Computed values

| crystal | case | method | remark | log10 of the prefactor of the reaction from the adsorbed state in s⁻¹ (250 °C) | log10 of the rate constant of the reaction from the adsorbed state in s⁻¹ (250 °C) |
|---|---|---|---|---|---|
| amorphous SiO2 with 4.1 OH per nm² | reaction O-[C8H11O2Si]* + Hf(NMe2)4 → O-Hf(NMe2)3* + [C8H11O2Si]NMe2 (Hf(NMe2)4 = tetrakis(dimethylamido)hafnium) at a full inhibitor layer of trimethoxy(phenyl)silane (bound by SiPh(OMe)3 + H* → SiC8H11O2* + CH4O; 2.1 per nm²), 1.45 nm² cell, gas at 10 Pa | transition-state theory on r²SCAN+rVV10 | not checked against measurements; one patch of a glass that a learned potential made; the slab has a lower form; with estimated vibrations | 8.4 | -4.8 |